Simulation summary

r2SCAN+rVV10 gives chromium selenide (Cr3Se4) (space group P-3m1) a mean Bader basin volume V_Bader of Cr of 11.1 Å^3 and a mean Bader basin volume V_Bader of Se of 26.3 Å^3.
r2SCAN gives lithium thorium iridium silicide (LiTh2Ir4Si3) (space group P-4m2) a mean Bader basin volume V_Bader of Li of 2.9 Å^3, a mean Bader basin volume V_Bader of Th of 20.4 Å^3, a mean Bader basin volume V_Bader of Ir of 23.4 Å^3 and a mean Bader basin volume V_Bader of Si of 11.6 Å^3.
r2SCAN+rVV10 predicts that Rb2OsBr5Cl (space group I4mm) has a mean Bader basin volume V_Bader of Rb of 27.6 Å^3, a mean Bader basin volume V_Bader of Os of 15.1 Å^3, a mean Bader basin volume V_Bader of Br of 34.5 Å^3 and a mean Bader basin volume V_Bader of Cl of 30.1 Å^3.
r2SCAN+rVV10 gives C10H6O2S2 (space group P21/c) a mean Bader basin volume V_Bader of C of 10.3 Å^3, a mean Bader basin volume V_Bader of H of 6.1 Å^3, a mean Bader basin volume V_Bader of O of 17.3 Å^3 and a mean Bader basin volume V_Bader of S of 23.4 Å^3.
r2SCAN+rVV10 gives C5H3BrO2 (space group Pna21) a mean Bader basin volume V_Bader of C of 9.4 Å^3, a mean Bader basin volume V_Bader of H of 5.9 Å^3, a mean Bader basin volume V_Bader of O of 15.7 Å^3 and a mean Bader basin volume V_Bader of Br of 33.5 Å^3.
r2SCAN+rVV10 gives C16H18O4 (space group P-1) a mean Bader basin volume V_Bader of C of 7.3 Å^3, a mean Bader basin volume V_Bader of H of 6.0 Å^3 and a mean Bader basin volume V_Bader of O of 17.2 Å^3.
r2SCAN+rVV10 gives strontium tin selenide (SrSn2Se4) (space group Cmcm) a mean Bader basin volume V_Bader of Sr of 20.0 Å^3, a mean Bader basin volume V_Bader of Sn of 19.6 Å^3 and a mean Bader basin volume V_Bader of Se of 32.4 Å^3.
r2SCAN+rVV10 predicts that Ba2FeTe3 (space group Pnma) has a mean Bader basin volume V_Bader of Ba of 28.8 Å^3, a mean Bader basin volume V_Bader of Fe of 16.3 Å^3 and a mean Bader basin volume V_Bader of Te of 46.2 Å^3.
r2SCAN gives Mn2Co2NiIrAl2 (space group P-4m2) a mean Bader basin volume V_Bader of Mn of 10.3 Å^3, a mean Bader basin volume V_Bader of Co of 14.0 Å^3, a mean Bader basin volume V_Bader of Ni of 15.7 Å^3, a mean Bader basin volume V_Bader of Ir of 23.0 Å^3 and a mean Bader basin volume V_Bader of Al of 5.4 Å^3.
r2SCAN predicts that Y2ScAu3 intermetallic (space group P4/mmm) has a mean Bader basin volume V_Bader of Y of 15.5 Å^3, a mean Bader basin volume V_Bader of Sc of 11.2 Å^3 and a mean Bader basin volume V_Bader of Au of 29.5 Å^3.
r2SCAN+rVV10 predicts that C13H18N4O3S (space group P-1) has a mean Bader basin volume V_Bader of C of 8.8 Å^3, a mean Bader basin volume V_Bader of H of 5.7 Å^3, a mean Bader basin volume V_Bader of O of 16.0 Å^3, a mean Bader basin volume V_Bader of N of 12.1 Å^3 and a mean Bader basin volume V_Bader of S of 32.0 Å^3.
r2SCAN predicts that bismuth scandium oxide (BiScO3) (space group Pnma) has a mean Bader basin volume V_Bader of Bi of 17.3 Å^3, a mean Bader basin volume V_Bader of Sc of 8.3 Å^3 and a mean Bader basin volume V_Bader of O of 13.3 Å^3.